Simulation summary

Ru on C's site in C in Fd-3m (charge -1, spin 1/2, about C3v symmetry, nucleus: C with 3 C at 1.49 to 1.50 Å and 1 Ru at 1.81 Å, 1.81 Å from the atom with the most spin) was studied in HSE06, where its isotropic HFCC for ¹³C equals 56.1 MHz, its ¹³C anisotropic hyperfine parameter b (A∥ = a + 2b) equals 27.6 MHz, its integrated spin magnetization in the atom's Voronoi volume equals 0.221 electrons, its PAW-sphere s spin population of the atom equals 0.012 electrons and its net p-electron spin within the atom's projector augmented-wave sphere equals 0.134 electrons.